Calculated properties

formula, space group, method, remark, result
AlB2-type TaB2, P6/mmm, MACE-MPA-0 (machine-learned potential), without LO-TO splitting, highest-frequency Γ mode without LO–TO splitting 740 cm⁻¹
VWN2, No. 44, AM05, -, V/N 9.2 Å3/atom
bismuth manganite (BiMnO3), No. 160, GGA-PBEsol, doubtful, density of electronic states g(E) within roughly 0.2 eV on either side of the Fermi level 0.133 states/eV per atom; spin polarisation of the electronic states near the Fermi level 91.15 %
Sc2AlN3, Cm, MACE-MPA-0 (machine-learned potential), without LO-TO splitting, highest-frequency Γ mode without LO–TO splitting 644 cm⁻¹